compound & space group & method & shear modulus (Hill average) [GPa] & Young's modulus (Hill average) [GPa] & Poisson's ratio (Hill average) & longitudinal speed of sound in a polycrystal [km/s] & transverse speed of sound in a polycrystal [km/s] & elastic Debye temperature [K] \\
\hline
Ba₂SnO₂S₂ & No. 11 & MACE-MPA-0 (machine-learned potential) & 13.98 & 37.03 & 0.325 & 3.377 & 1.721 & 197.4 \\